Crystal & Space group & Case & Theory & Result \\
\hline
ordered Sn$_{0.5}$Si$_{0.5}$O$_2$ & C222$_1$, no. 20 & substitutional phosphorus impurity at the oxygen site (site 1 of 2), x_P = 6.25% & HSE06@PBE & calculated largest gap near E$_F$ 2.478 eV; calculated energy of the lowest unoccupied state relative to the highest occupied state 2.478 eV; net spin magnetisation per cell 1 μB; maximum atom-resolved spin moment 0.315 μB \\
InGaAlP$_3$ & Cm, no. 8 & - & RPBE & calculated largest gap near E$_F$ 1.617 eV; calculated energy of the lowest unoccupied state relative to the highest occupied state 1.617 eV \\